First-principles data

crystal & case & functional & remark & trap energy E$_{T}$ − E$_{V}$ for the +1/0 transition, with E$_{V}$ of 4H-SiC [eV] & trap energy E$_{T}$ − E$_{V}$ for the 0/-1 transition, with E$_{V}$ of 4H-SiC [eV] \\
\hline
C substituting for Si close to the interface between SiO$_{2}$ and 4H-SiC(1$\bar{1}$00) & 4H-SiC side of interface 2, 0.3 Å deep, C_3O_1 site & TASK & one site in one model; a metastable level in HSE06; the same calculation in HSE06 missed its lab check & 0.00 & 2.95 \\